ZrSiO4 (I4_1/amd, #141), Au(Zr) center
functional: r2SCAN meta-GGA
closest gold–oxygen distance, charge state -1: 2.05 Å
Au displacement from the ideal lattice site, charge state -1: 0.09 Å
closest gold–oxygen distance, charge state -2: 2.18 Å
Au displacement from the ideal lattice site, charge state -2: 0.00 Å
closest gold–oxygen distance, charge state -3: 2.28 Å
Au displacement from the ideal lattice site, charge state -3: 0.01 Å

YAG (Y3Al5O12) (Ia-3d), interstitial Au
functional: r2SCAN meta-GGA
closest gold–oxygen distance, charge state +5: 1.97 Å
closest gold–oxygen distance, charge state +3: 1.91 Å
closest gold–oxygen distance, charge state +1: 1.96 Å
closest gold–aluminum distance, charge state -1: 2.38 Å

α-quartz GeO2 (P3121), Au on Ge's site
functional: DD-RSH-CAM
remark: this charge state isn't settled
closest gold–oxygen distance, charge state +5: 1.88 Å
Au displacement from the ideal lattice site, charge state +5: 2.00 Å

ferroelectric TaLiO3 (R3c, #161), Au(i) center
functional: r2SCAN meta-GGA
remark: the guest may have taken a host atom's site; this charge state isn't settled
closest gold–oxygen distance, charge state +3: 2.15 Å

ferroelectric LiNbO3 (R3c), Au on Nb's site
functional: DD-RSH-CAM
remark: this charge state isn't settled
closest gold–oxygen distance, charge state -3: 2.10 Å
Au displacement from the ideal lattice site, charge state -3: 0.08 Å
closest gold–oxygen distance, charge state -4: 2.01 Å
Au displacement from the ideal lattice site, charge state -4: 0.91 Å

wurtzite BeO (P63mc), Au on Be's site
functional: DD-RSH-CAM
closest gold–oxygen distance, charge state +3: 1.90 Å
Au displacement from the ideal lattice site, charge state +3: 0.49 Å
closest gold–oxygen distance, charge state +2: 1.93 Å
Au displacement from the ideal lattice site, charge state +2: 0.30 Å
closest gold–oxygen distance, charge state +1: 1.95 Å
Au displacement from the ideal lattice site, charge state +1: 0.20 Å